Co1 Fe1 Ti2 (space group #123) / PBEsol / density of states within about 0.4 eV of the Fermi level 0.768 states/eV per atom / spin polarisation near the Fermi level 29.45 % / largest spin moment on one atom 0.754 μB